Simulation summary

compound	space group	theory	net magnetic moment μ [μ_B/atom]
rhombohedral CF3NSi	R3m, rhombohedral	r2SCAN+D4	0.0
orthorhombic Ba3YInSb4 (barium yttrium indium antimonide)	P2_12_12_1, orthorhombic	DFT (r2SCAN)	0.0
monoclinic LaNbS4 (lanthanum niobium sulfide)	P2_1/c, monoclinic	r2SCAN+rVV10	0.0
orthorhombic La3GaP4 (lanthanum gallium phosphide)	Pmc2_1, orthorhombic	r2SCAN+rVV10	0.0
orthorhombic Cu2PtSi (copper platinum silicide)	Cmcm, orthorhombic	DFT (r2SCAN)	0.0
monoclinic Mg2CdBi2 intermetallic	P2_1/m, monoclinic	r2SCAN+rVV10	0.0
monoclinic Se4SiZr	C2/m, monoclinic	r2SCAN+rVV10	0.0
tetragonal Ti2NbSb (titanium niobium antimonide)	P4_2/mmc, tetragonal	DFT (r2SCAN)	0.4